Within DFT (r2SCAN), Sc3GaN4 (space group I4/mmm, No. 139) (7.5 GPa) (remark: without LO-TO splitting) is found to have a top zone-centre optical mode of 599 cm⁻¹.
Within TM, NbAu4 (space group I4/m) (-0.8% uniaxial strain along [001]) is found to have an atomic volume of 17.0 Å3/atom.